Calculated properties

Si on Hf's site near the interface of monoclinic HfO2(001) on amorphous SiO2, 1.3 Å from interface 1 on the m-HfO2 side, 7-fold O-coordinated site; HISS (remark: one site in one model; shallow levels aren't counted); stable charge state with the Fermi level at the VBM of monoclinic HfO2 2 e; q_stable (EF at CBM of m-HfO2) -2 e